{"formula": "monoclinic hafnia", "case": "Co interstitial (Co(i)), charge +3, spin 1, about Ci symmetry, nucleus: Co with 4 O at 1.82 to 1.84 Å and 2 Hf at 2.59 Å, part of the defect and with the most spin", "xc": "PBEsol on HSE06 geometries", "remark": "another electronic state than HSE06's", "spin-up minus spin-down electron count in the atom's Voronoi cell [electrons]": 1.576}
{"formula": "4H-silicon carbide", "case": "F–F defect pair (F(C)–F(i)), 4H polytype, charge +1, spin 1/2, on the quasi-cubic site of C, about C1 symmetry, nucleus: Si with 4 C at 1.89 to 1.91 Å, 3.26 Å from the atom with the most spin", "xc": "DD-PBE0 on HSE06 geometries", "remark": "probably depends on the cell's size", "spin-up minus spin-down electron count in the atom's Voronoi cell [electrons]": 0.017}
{"formula": "silicon", "case": "C–N defect pair (CSi–NSi), charge 0, spin 1/2, about C3v symmetry, nucleus: Si with 1 C at 1.90 Å and 3 Si at 2.38 to 2.41 Å, 1.9 Å from the atom with the most spin, mean of 3 alike", "xc": "DFT-HSE06", "remark": "sensitive to the k-mesh", "spin-up minus spin-down electron count in the atom's Voronoi cell [electrons]": 0.004, "s contribution to the site's PAW-sphere spin magnetisation [electrons]": -0.004, "p-orbital spin population in the atom's PAW sphere [electrons]": -0.012, "Nd↑ − Nd↓ in the atom's PAW sphere [electrons]": 0.011}
{"formula": "α-quartz silica", "case": "Si-site Ag (AgSi), charge -2, spin 1/2, about C2 symmetry, nucleus: Si with 4 O at 1.55 to 1.66 Å, 3.34 Å from the atom with the most spin, mean of 2 alike", "xc": "DFT-HSE06", "spin-up minus spin-down electron count in the atom's Voronoi cell [electrons]": 0.003, "p-orbital spin population in the atom's PAW sphere [electrons]": 0.001, "Nd↑ − Nd↓ in the atom's PAW sphere [electrons]": 0.002}
{"formula": "β-silicon nitride", "sg": "P63/m, #176", "case": "N-site As (AsN), charge -1, spin 1/2, on the N site with 3 Si at a mean 1.74 Å, about C1 symmetry, nucleus: Si with 4 N at 1.71 to 1.74 Å, 3.2 Å from the atom with the most spin", "xc": "DD-PBE0 on HSE06 geometries", "remark": "this charge is never the stable one", "spin-up minus spin-down electron count in the atom's Voronoi cell [electrons]": 0.034}